compound, case, method, remark, ¹⁷O quadrupolar coupling constant C_Q [MHz]
amorphous InGaZnO4, "O atom (bonded to 2 In and 2 Zn; 2.80 Å from the defect) at interstitial H (charge -1; as H on metal; nearest metals Zn at 1.6 Å, Zn at 1.8 Å, Ga at 2.6 Å, Zn at 2.7 Å and In at 3.2 Å)", LAK on r²SCAN geometries, such values missed their lab check; a learned potential made the glass; usually not the lowest form at this charge, 3.29